Computed values

According to r2SCAN, monoclinic BaCu2Sb2 (space group C2/m) has an electronic DOS at the Fermi energy of 0.25 per eV per atom.

According to r2SCAN, tetragonal HfNi4Ga3 (space group P4/mmm) has an electronic DOS at the Fermi energy of 0.47 per eV per atom.